When acetic acid adsorbed on bare rutile GeO2(110) (coverage 0.93 per nm², reacted: split into C2H3O2 (on Ge) and H (on O), 1 O-H bond opened) is calculated with RPBE-D3//r2SCAN+rVV10 (remark: depends on the slab's thickness; other products may be lower), the adsorption energy of the reacted state relative to the gas-phase molecule (negative if exothermic) is -1.90 eV. We ran rev-vdW-DF2//r2SCAN+rVV10 on SiH3Cl adsorbed on bare monoclinic HfO2(-111) (coverage 0.76 per nm², reacted: split into SiH3 (on O) and Cl (on Hf), 1 Si-Cl bond opened) (remark: not checked against measurements; other products may be lower) and found that its adsorption energy of the reacted state relative to the gas-phase molecule (negative if exothermic) is -2.04 eV. We ran rev-vdW-DF2//r2SCAN+rVV10 on W(CO)6 on free-standing monolayer MoS2 with 1/16 of the top-layer S atoms removed (coverage 0.72 per nm², reacted: split into WC5O5 (unbound) and CO (on Mo), 1 W-C bond opened and 1 W-O bond formed) (remark: not checked against measurements; other products may be lower) and found that its adsorption energy of the reacted state relative to the gas-phase molecule (negative if exothermic) is -0.72 eV. When Ti(OiPr)4 adsorbed on hydroxylated rutile SnO2(110), with 4.7 terminal OH and 4.7 bridging OH per nm² (coverage 0.58 per nm², reacted: TiC12H29O4 (with H from the surface, on O)) is calculated with RPBE-D3//r2SCAN+rVV10 (remark: not checked against measurements; depends on the slab's thickness; other products may be lower), the adsorption energy of the reacted state relative to the gas-phase molecule (negative if exothermic) is -1.47 eV. We ran rev-vdW-DF2//r2SCAN+rVV10 on Sn(NMe2)4 adsorbed on hydroxylated wurtzite ZnO(10-10), with 3.0 terminal OH, 3.0 bridging OH and 3.0 H2O per nm² (coverage 0.75 per nm², reacted: SnC8H25N4 (with H from the surface, on O)) (remark: not checked against measurements; other products may be lower) and found that its adsorption energy of the reacted state relative to the gas-phase molecule (negative if exothermic) is -1.28 eV. When the W(CO)6 adsorption complex on clean Ni(111) (coverage 1.20 per nm², reacted: split into WC4O4 (on Ni) and 2 × CO (on Ni), 2 W-C bonds opened and 2 W-O bonds formed) is calculated with r2SCAN+rVV10 (remark: this method missed its lab check; other products may be lower), the adsorption energy of the reacted state relative to the gas-phase molecule (negative if exothermic) is -3.13 eV. When WF6 on OH/H-terminated AlN(10-10), one OH per top Al and one H per top N (coverage 1.08 per nm², reacted: WOF6 (with O from the surface, on Al)) is calculated with r2SCAN+rVV10 (remark: not checked against measurements; the surface is metastable, as it has a lower form; other products may be lower), the adsorption energy of the reacted state relative to the gas-phase molecule (negative if exothermic) is -1.51 eV. We ran rev-vdW-DF2//r2SCAN+rVV10 on NF3 adsorbed on a bare MgO(100) slab (coverage 0.71 per nm², reacted: split into NF (on Mg and O) and 2 × F (on Mg), 2 F-N bonds opened) (remark: not checked against measurements; other products may be lower) and found that its adsorption energy of the reacted state relative to the gas-phase molecule (negative if exothermic) is -1.57 eV. We ran HSE06-D3//r2SCAN+rVV10 on O3 adsorbed on a bare InAs(110) slab (coverage 0.64 per nm², reacted: split into O2 (on As and In) and O (on As and In), 1 O-O bond opened) (remark: the same calculation in r2SCAN+rVV10 missed its lab check; other products may be lower) and found that its adsorption energy of the reacted state relative to the gas-phase molecule (negative if exothermic) is -4.29 eV. When the C2H4 adsorption complex on clean Ti(0001) (coverage 0.84 per nm², reacted: split into C2H2 (on Ti) and 2 × H (on Ti), 2 C-H bonds opened) is calculated with r2SCAN+rVV10 (remark: this method missed its lab check; the slab's magnetism is unchecked; the slab's magnetism is probably much exaggerated; other products may be lower), the adsorption energy of the reacted state relative to the gas-phase molecule (negative if exothermic) is -4.35 eV. When SiH3(NMe2) adsorbed on Pt(111), with a quarter layer of O in fcc hollows (2×2) (coverage 0.94 per nm², reacted: split into SiC2H8N (on O and Pt) and OH (with O from the surface, unbound), 2 Si-H bonds opened and 1 N-H bond formed) is calculated with rev-vdW-DF2 (remark: not checked against measurements; other products may be lower), the adsorption energy of the reacted state relative to the gas-phase molecule (negative if exothermic) is -5.02 eV. When MoO2Cl2 adsorbed on bare tetragonal SrTiO3(001), TiO2-ended (coverage 0.83 per nm², reacted: split into MoO2 (on O and Ti) and 2 × Cl (on Ti), 2 Mo-Cl bonds opened) is calculated with RPBE-D3//r2SCAN+rVV10 (remark: not checked against measurements; the real surface's reconstruction is left out; other products may be lower), the adsorption energy of the reacted state relative to the gas-phase molecule (negative if exothermic) is -3.17 eV.